[r2SCAN+rVV10] one Nb atom on free-standing monolayer 1T-HfSe2 with two Se vacancies, one in each face and as close as they can be, at the transition state for passing through: perpendicular distance from the mid-plane of the sheet = 1.00 Å, Bader charge on the Nb atom = 0.27 e, shortest niobium–selenium distance = 2.66 Å, shortest niobium–hafnium distance = 2.72 Å, sheet distortion energy (E_dist) = 1.39 eV
[r2SCAN] ZB gallium(III) arsenide, B_Ga-As_Ga pair, charge 0, Cs symmetry, local vibrational mode: the 2nd highest of 3: fractional contribution of the defect's boron atom to the kinetic energy of the mode = 0.93, mode kinetic energy fraction on As at 2.14 Å from the defect's B = 0.03, angle between ⟨100⟩ and the displacement of the defect B atom = 13 °
[HSE06] wurtzite AlN (space group P63mc), Ca on Al's site next to Ge on Al's site, charge +1, spin 1/2, about C1 symmetry, nucleus: Al with 4 N at 1.86 to 1.90 Å, 1.9 Å from the atom with the most spin, the higher in isotropic coupling's size of 2 such (remark: the isotropic part lacks core polarization): isotropic ²⁷Al HFCC = -27.6 MHz, axial part b of the aluminum-27 hyperfine interaction (A∥ = A_iso + 2b) = 0.84 MHz
[r2SCAN] amorphous oxide of Ga and Zn in the atomic ratio 1:1, Zn atom (bonded to 5 O at 1.86 to 2.26 Å), no defects, quench #8 (remark: such values missed their lab check; a learned potential made the glass; the sign means little, as η is near 1): ⁶⁷Zn quadrupolar coupling constant C_Q = 25.1 MHz, ηQ = 0.92
[B2GP-PLYP-D3(BJ)//ωB97X-D3(BJ)] the gas-phase dissociation Ti(OMe)4(AsH3) → Ti(OMe)3(AsH3) + OCH3 (remark: not checked against measurements): BDE(0 K) = 4.24 eV
[transition-state theory on HSE06-D3(BJ)//r2SCAN+rVV10] hydroxylated HfO2 (monoclinic) (-111), 2.3 terminal + 2.3 bridging OH/nm^2, reaction O-H* + V(NMe2)4 → O-V(NMe2)3* + HNMe2 (first ligand exchange), A = 1.31 nm² per surface cell (remark: r2SCAN+rVV10 missed its lab check on barriers; a lower path may exist): log10 of the rate constant in s⁻¹ from the adsorbed state at 100 °C = 9.2, log10 of the rate constant in s⁻¹ from the adsorbed state at 200 °C = 9.9, log10 of the rate constant in s⁻¹ from the adsorbed state at 300 °C = 10.4, log10 of the rate constant in s⁻¹ from the adsorbed state at 400 °C = 10.7
[rev-vdW-DF2] CH4(a) → CH3(a) + H(a) on Si-terminated NbSi2(10-12) predosed to a coverage of 3.9 Cl atoms/nm², in-plane cell area 1.53 nm²: stretched C-H bond length in the TS geometry (bond breaking) = 1.65 Å, magnitude of the imaginary vibrational wavenumber at the saddle point, slab kept rigid = 749 cm-1, net Bader charge on the adsorbate in the activated complex = -0.57 e, change in forward activation energy on including zero-point energy = -0.11 eV
[RPBE on rescaled r2SCAN geometries] hexagonal molybdenum monocarbide (space group P-6m2), one F atom captured by the C monovacancy (remark: not checked against measurements): log10 of the vacancy-to-host-atom ratio at which half of the fluorine is trapped at 100 °C = -60.1, log10 of the vacancy-to-host-atom ratio at which half of the fluorine is trapped at 400 °C = -33.2, log10 of the vacancy-to-host-atom ratio at which half of the fluorine is trapped at 800 °C = -20.8